First-principles data

reactant complex of the gas-phase abstraction Rh(C2H4)2(acac) + Br → Rh(CH3C(O)CHC(CH2)O)(C2H4)2 + HBr, doublet; acac: acetylacetonate; r2SCAN-D4//ωB97X-D3(BJ) (remark: not checked against measurements); 298 K enthalpy referenced to the isolated reactants: -153.7 kJ/mol
pre-reaction complex of the gas-phase ligand exchange Ti(CH3)Cl3 + AlCl3 → TiCl4 + Al(CH3)Cl2, multiplicity = 1; ωB97M-V//ωB97X-D3(BJ) (remark: not checked against measurements); 298 K enthalpy referenced to the isolated reactants: -72.0 kJ/mol
pre-abstraction complex for RhH(CO)4 + NH2 → Rh(CO)4 + NH3 (gas phase), S = 1/2; r2SCAN-D4//ωB97X-D3(BJ) (remark: not checked against measurements); 298 K enthalpy referenced to the isolated reactants: -8.7 kJ/mol
complex between the products Al(CH3)(OOH)Cl and CH4 of the gas-phase Al(CH3)2Cl + H2O2 protolysis, multiplicity = 1; ωB97M-V//ωB97X-D3(BJ) (remark: not checked against measurements); 298 K enthalpy referenced to the isolated reactants: -155.9 kJ/mol
reactant complex of the gas-phase addition Nb((CH3)3CN)(N(CH3)2)3 + CH3OH → Nb((CH3)3CNH)(N(CH3)2)3(CH3O), multiplicity = 1; PW6B95-D3(BJ)//ωB97X-D3(BJ) (remark: not checked against measurements); 298 K enthalpy referenced to the isolated reactants: -26.6 kJ/mol
post-reactive complex for SnCl2 + SiH2I2 → SnClI + SiH2ClI (ligand exchange, gas phase), multiplicity = 1; ωB97M-V//ωB97X-D3(BJ) (remark: not checked against measurements); 298 K enthalpy referenced to the isolated reactants: -51.6 kJ/mol
entrance complex for the RuH(PF3)4 + HCl abstraction channel of the gas-phase Cl + RuH2(PF3)4 reaction, S = 1/2; PW6B95-D3(BJ)//ωB97X-D3(BJ) (remark: not checked against measurements); 298 K enthalpy referenced to the isolated reactants: -60.5 kJ/mol
post-reactive complex for Al(C2H5)2Cl + Zn(C2H5)2 → Al(C2H5)3 + Zn(C2H5)Cl (ligand exchange, gas phase), multiplicity = 1; ωB97M-V//ωB97X-D3(BJ) (remark: not checked against measurements); 298 K enthalpy referenced to the isolated reactants: -64.2 kJ/mol
gas-phase adduct of Ga(OH)F2 with H2O preceding protonolysis to Ga(OH)2F and HF, multiplicity = 1; r2SCAN-D4//ωB97X-D3(BJ) (remark: not checked against measurements); 298 K enthalpy referenced to the isolated reactants: -94.6 kJ/mol
pre-reaction complex of the gas-phase protolysis HfF4 + CH3CH(CH3)OH → Hf(CH3CH(CH3)O)F3 + HF, multiplicity = 1; ωB97M-V//ωB97X-D3(BJ) (remark: not checked against measurements); 298 K enthalpy referenced to the isolated reactants: -96.3 kJ/mol
reactant complex of the gas-phase ligand exchange Cu(dmap)2 + SiH3N(CH3)2 → Cu(N(CH3)2)(dmap) + SiH3OCH(CH2N(CH3)2)(CH3), doublet; dmap: 1-dimethylamino-2-propoxide; r2SCAN-D4//ωB97X-D3(BJ) (remark: not checked against measurements); 298 K enthalpy referenced to the isolated reactants: -21.2 kJ/mol
an intermediate of the gas-phase ligand exchange Ta(N(CH3)2)5 + BH3 → TaH(N(CH3)2)4 + BH2N(CH3)2, singlet, with both the old and the new bonds; ωB97M-V//ωB97X-D3(BJ) (remark: not checked against measurements); 298 K enthalpy referenced to the isolated reactants: -176.1 kJ/mol
gas-phase adduct of AlF2I with HI preceding protonolysis to AlFI2 and HF, multiplicity = 1; r2SCAN-D4//ωB97X-D3(BJ) (remark: not checked against measurements); 298 K enthalpy referenced to the isolated reactants: -38.0 kJ/mol
pre-reaction complex of the gas-phase ligand exchange GaF3 + SiCl(CH3)3 → GaClF2 + SiF(CH3)3, multiplicity = 1; r2SCAN-D4//ωB97X-D3(BJ) (remark: not checked against measurements); 298 K enthalpy referenced to the isolated reactants: -86.0 kJ/mol
product complex of the gas-phase ligand exchange MoO2F2 + Al(N(CH3)2)3 → MoO2(N(CH3)2)F + Al(N(CH3)2)2F, multiplicity = 1; PW6B95-D3(BJ)//ωB97X-D3(BJ) (remark: not checked against measurements); 298 K enthalpy referenced to the isolated reactants: -271.6 kJ/mol
reactant complex of the gas-phase protolysis SiH(N(CH3)2)3 + HCl → SiCl(N(CH3)2)3 + H2, multiplicity = 1; PW6B95-D3(BJ)//ωB97X-D3(BJ) (remark: not checked against measurements); 298 K enthalpy referenced to the isolated reactants: -34.6 kJ/mol
product complex of the gas-phase ligand exchange Nb((CH3)3CN)(N(CH3)2)3 + SiH2I2 → Nb((CH3)3CN)(N(CH3)2)2I + SiH2IN(CH3)2, multiplicity = 1; PBE0-D3(BJ)//ωB97X-D3(BJ) (remark: not checked against measurements); 298 K enthalpy referenced to the isolated reactants: -158.7 kJ/mol
the reactant complex of the gas-phase oxidative addition IrCp(CO) + Cl2 → IrCpCl2(CO), triplet; PBE0-D3(BJ)//ωB97X-D3(BJ) (remark: not checked against measurements; strong spin-orbit coupling is left out); 298 K enthalpy referenced to the isolated reactants: -4.0 kJ/mol
gas-phase adduct of Hf(NH2)3I with NH3 preceding protonolysis to Hf(NH2)4 and HI, multiplicity = 1; PW6B95-D3(BJ)//ωB97X-D3(BJ) (remark: not checked against measurements); 298 K enthalpy referenced to the isolated reactants: -62.2 kJ/mol
pre-reaction complex of the gas-phase ligand exchange GaH2(C2H5) + BH3 → GaH3 + BH2CH2CH3, multiplicity = 1; PBE0-D3(BJ)//ωB97X-D3(BJ) (remark: not checked against measurements); 298 K enthalpy referenced to the isolated reactants: -161.5 kJ/mol
pre-reaction complex of the gas-phase ligand exchange In(CH3)2F + Al(CH3)3 → In(CH3)3 + Al(CH3)2F, multiplicity = 1; ωB97M-V//ωB97X-D3(BJ) (remark: not checked against measurements); 298 K enthalpy referenced to the isolated reactants: -38.3 kJ/mol
product complex of the gas-phase abstraction Ni(Me-amd)2 + OH → Ni(CH3NC(CH3)NCH2)(Me-amd) + H2O, doublet; Me-amd: N,N'-dimethylacetamidinate; r2SCAN-D4//ωB97X-D3(BJ) (remark: not checked against measurements); 298 K enthalpy referenced to the isolated reactants: -177.1 kJ/mol
intermediate of the gas-phase reaction Ru(C2H5)Cp(CO)2 + Si(OH)(CH3)(OSiH3)2 → Ru(OSi(CH3)(OSiH3)2)Cp(CO)2 + C2H6, singlet, in which the incoming O or N is bound to a CO's carbon, off the path; second reactant: a molecular model of a silanol beside a methyl; surface modeled: a low-k organosilicate; PBE0-D3(BJ)//ωB97X-D3(BJ) (remark: not checked against measurements); 298 K enthalpy referenced to the isolated reactants: 42.2 kJ/mol
the reactant complex of the gas-phase ligand exchange SiH2I2 + Al(N(CH3)2)3 → SiHI2N(CH3)2 + AlH(N(CH3)2)2, singlet; PW6B95-D3(BJ)//ωB97X-D3(BJ) (remark: not checked against measurements); 298 K enthalpy referenced to the isolated reactants: -50.8 kJ/mol